{"formula": "CaEu₂V₂O₈", "sg": "R3̄m", "xc": "DFT (r2SCAN)", "site moments (Eu) [μB]": 6.55, "site moments (V) [μB]": 0.14}
{"formula": "Zr2Pt2AlBi", "sg": "I-42d", "xc": "DFT (r2SCAN)", "hole mass (in the ab plane) [m_e]": 1.6, "hole mass (along c) [m_e]": 2.4}